Simulation summary

1. single Mo adatom at a close-packed step on vicinal Al(100): DFT (PBEsol) (remark: the same calculation in r2SCAN+rVV10 missed its lab check on barriers; the adatom is metastable, as it's lower once it enters or rearranges the surface; it may sink or react before it hops; functionals disagree on its spin) edge-diffusion activation barrier at the lower step edge (hop mechanism) 0.373 eV, energy barrier for an adatom at the upper step edge to hop down to the lower terrace 2.295 eV, step-edge exchange barrier for downward transport, referenced to the adatom at the upper edge 0.014 eV
2. single Rh adatom at a close-packed step on vicinal V(110): RPBE (remark: the same calculation in r2SCAN+rVV10 missed its lab check on barriers; the adatom is metastable, as it's lower once it enters or rearranges the surface) edge-diffusion activation barrier at the lower step edge (hop mechanism) 0.380 eV, energy barrier for an adatom at the upper step edge to hop down to the lower terrace 1.366 eV, step-edge exchange barrier for downward transport, referenced to the adatom at the upper edge 0.453 eV